DFT results

formula  space group  theory  effective valence band density of states (300 K) [cm^-3]  energy separation to the next valence band of the same spin [eV]  energy offset to the valence-band maximum of the other spin channel [eV]
orthorhombic Y3AmV4O16  C222, #21  r²SCAN  1.3e+21  0.09  2.14
monoclinic Fe2CrCl8  Cm, #8  r2SCAN+U+rVV10  6.1e+20  0.84  0.63